{"formula": "Ba2YOsO6", "sg": "Fm-3m", "case": "189Os Mössbauer spectrum", "xc": "DFT-r2SCAN", "isomer shift against a source of ¹⁸⁹Ir (Os) [mm/s]": -0.16}